DFT results

InGaZnO4 with an amorphous structure, Zn atom (neighbours O at 1.86, 2.07 and 2.10 Å; H at 1.59 Å; nearest metal Ga at 2.72 Å; 1.59 Å from the defect) at interstitial H (charge -1; as H on metal; nearest metals Zn at 1.6 Å, Zn at 1.7 Å, Ga at 2.5 Å, Ga at 2.8 Å and In at 3.5 Å) by LAK on r²SCAN geometries (remark: such values missed their lab check; a learned potential made the glass; usually not the lowest form at this charge; includes a lasting rearrangement of the glass) -> quadrupole coupling C_Q of ⁶⁷Zn -32.0 MHz, field-gradient asymmetry η 0.85